| compound | space group | functional | density of states within about 0.2 eV of the Fermi level [states/eV per atom] | mean Fermi velocity [10⁵ m/s] |
|---|---|---|---|---|
| rock-salt ScS | Fm-3m | GGA-PBEsol | 0.504 | 7.551 |